| formula | symmetry | method | result |
|---|---|---|---|
| rhombohedral Zr3C2 | R-3m | r²SCAN | elongation of the equilibrium shape 1; flatness of the equilibrium shape 1.471; mean surface energy of the equilibrium shape 1.71 J/m²; formation energy of a 5 nm particle -0.616 eV per atom |
| orthorhombic perovskite SrRuO3 | - | r²SCAN | elongation of the equilibrium shape 1.07; flatness of the equilibrium shape 1.03; share of the equilibrium shape on its main form of face 25 %; mean surface energy of the equilibrium shape 1.339 J/m²; formation energy of a 5 nm particle -1.924 eV per atom; sphericity of the equilibrium shape 0.95 |